Simulation summary

Q: What does r²SCAN+U shifted to the HSE06 gap give for LiGe2VO6 (P2_1/c)?
A: The refractive index n (λ → ∞) is 1.83, the ε_inf is 3.34, the 589 nm refractive index is 1.86, the Δn (long-wavelength limit) is 0.058, the optical birefringence at 589 nm is 0.067 and the Abbe's number is 40.

Task: estimate the r2SCAN meta-GGA result for ZnPtIrO6 (P-31c).
Answer: 2p orbital population per O atom (occupied states) 4.9 and DOS-weighted average of E − E_VBM over occupied O 2p states -3.96 eV

Q: What does r2SCAN meta-GGA give for Ca5UN4 (C2/m)?
A: The me* is 4.90 m_e.

Q: What does r2SCAN meta-GGA give for CoNiAs2S2 (P2_1)?
A: The Ni atomic magnetic moment μ(Ni) is 0.61 Bohr magnetons and the Co atomic magnetic moment μ(Co) is 0.44 Bohr magnetons.

Q: What does r2SCAN meta-GGA give for U2PtC2 (I4/mmm)?
A: The Drude plasma energy ħΩ_p is 3.12 eV, the √⟨v_F²⟩ is 3.07 ×10⁵ m/s, the ρ·λ is 18.3 ×10⁻¹⁶ Ω m², the minimum unscreened plasma frequency is 1.58 eV, the largest principal plasma frequency is 3.65 eV and the best-axis ρλ is 13.9 ×10⁻¹⁶ Ω m².

Task: estimate the r2SCAN meta-GGA result for Ru4TiZr3 (Pmmm).
Answer: average QTAIM charge of Zr 1.55 e, average QTAIM charge of Ti 1.44 e and average QTAIM charge of Ru -1.52 e

Task: estimate the r2SCAN meta-GGA result for IrRhAs6 (C2/m).
Answer: Rh 4d contribution to N(EF) in states per eV per Rh atom 0.003, Ir 5d contribution to N(EF) in states per eV per Ir atom 0.001, As 4s contribution to N(EF) in states per eV per As atom 0.00 and As 4p contribution to N(EF) in states per eV per As atom 0.00

Task: estimate the r2SCAN meta-GGA result for Cu2CoLa8 (C2/m).
Answer: net spin moment 0.0 Bohr magnetons per atom

Task: estimate the r2SCAN meta-GGA result for Ni6Fe5V (C2/m).
Answer: Drude plasma energy ħΩ_p 4.22 eV, √⟨v_F²⟩ 3.77 ×10⁵ m/s, ρ·λ 11.7 ×10⁻¹⁶ Ω m², minimum unscreened plasma frequency 3.84 eV, largest principal plasma frequency 4.43 eV and best-axis ρλ 10.3 ×10⁻¹⁶ Ω m²

Q: What does r²SCAN+U+rVV10 give for Mn3LiCl8 (C2/m)?
A: The mean Bader atomic volume of lithium is 3.5 Å3, the mean Bader atomic volume of manganese is 10.6 Å3 and the mean Bader atomic volume of chlorine is 28.5 Å3.

Task: estimate the r2SCAN meta-GGA result for BaGeOF4 (Pbcm).
Answer: bulk-to-shear modulus ratio 2.52, vl 4.48 km/s, transverse acoustic velocity 2.28 km/s, Debye-averaged speed of sound 2.56 km/s, θD 320 K and lower limit of lattice thermal conductivity 0.89 W/(m K)

Task: estimate the r2SCAN meta-GGA result for BaCu4Se4 (I4/m).
Answer: Drude plasma energy ħΩ_p 2.44 eV, √⟨v_F²⟩ 2.48 ×10⁵ m/s, ρ·λ 21.7 ×10⁻¹⁶ Ω m², minimum unscreened plasma frequency 2.03 eV, largest principal plasma frequency 3.10 eV and best-axis ρλ 13.7 ×10⁻¹⁶ Ω m²

Q: What does r2SCAN meta-GGA give for NaCm2F8 (C2/m)?
A: The average volume per atom is 14 Å^3/atom.

Task: estimate the r²SCAN+rVV10 result for HfTe2 (R-3m).
Answer: mean Bader atomic volume of hafnium 14.8 Å3 and mean Bader atomic volume of tellurium 40.2 Å3

Q: What does r2SCAN meta-GGA give for Rh3PtGa4 (I4/mmm)?
A: The average interband dielectric loss factor ε″ over the 800–2500 nm band is 19.

Q: What does r2SCAN meta-GGA give for AgIn2S3Cl (R-3m)?
A: The ΔE_hull is 0.0 meV/atom, the crystal binding energy relative to isolated atoms is 3.34 eV per atom and the crystallographic density Dx is 4.77 g/cc.

Q: What does r²SCAN shifted to the HSE06 gap give for PuNa5O5 (C2/m)?
A: The absorption threshold for vertical transitions at α = 1 μm⁻¹ is 3.26 eV, the calculated onset–gap separation (E_onset − E_gap) is 0.09 eV, the absorption threshold for vertical transitions at α = 10 μm⁻¹ is 5.02 eV, the direct-transition absorption coefficient α(589 nm) is 0.00 per μm and the ideal solar conversion efficiency of a 0.5 micron thick PV cell without phonon-assisted absorption is 0.9 %.

Q: What does r²SCAN+U+rVV10 give for CdCuTl2Cl6 (I4/m)?
A: The ΔE_hull is 30 meV/atom, the crystallographic density Dx is 5.33 g/cc and the formation energy with SOC is -1.054 eV per atom.

Q: What does r²SCAN+U give for Mn6O5F7 (P1)?
A: The mean Bader atomic volume of manganese is 8.4 Å3, the mean Bader atomic volume of oxygen is 13.5 Å3 and the mean Bader atomic volume of fluorine is 12.5 Å3.

Task: estimate the r2SCAN meta-GGA result for NiCaGe3 (Cmmm).
Answer: imaginary part of the interband dielectric function at 3 eV 15 and imaginary part of the interband dielectric function at 5 eV 9.9

Q: What does r²SCAN+rVV10 give for C36H34N2NiO6 (P-1)?
A: The elastic tensor component C11 is 19.2 GPa, the elastic tensor component C12 is 11.1 GPa, the elastic tensor component C13 is 10.2 GPa, the elastic tensor component C22 is 20.2 GPa, the elastic tensor component C23 is 11.6 GPa and the elastic tensor component C33 is 52.0 GPa.

Q: What does r2SCAN meta-GGA give for tin-119 Mössbauer spectra of Fe2Ti3SnP6O24 (P1)?
A: The Sn isomer shift δ (vs. CaSnO3 or SnO2) is -0.22 mm/s, the tin quadrupole splitting Δ is -0.15 mm/s, the principal EFG component Vzz at the Sn site is 1.69 ×10²¹ V/m² and the EFG asymmetry (Sn) is 0.52.

Task: estimate the r2SCAN meta-GGA result for Cu4Ni3Mn (C2/m).
Answer: average volume per atom 11 Å^3/atom

Q: What does r²SCAN shifted to the HSE06 gap give for K2S3O6 (Pnma)?
A: The refractive index n (λ → ∞) is 1.64, the ε_inf is 2.70, the 589 nm refractive index is 1.67, the Δn (long-wavelength limit) is 0.103, the optical birefringence at 589 nm is 0.114 and the Abbe's number is 44.
In the lab, K2S3O6 (Pnma) shows a refractive index of 1.5641 (K5_1 type, at 589 nm, middle principal value).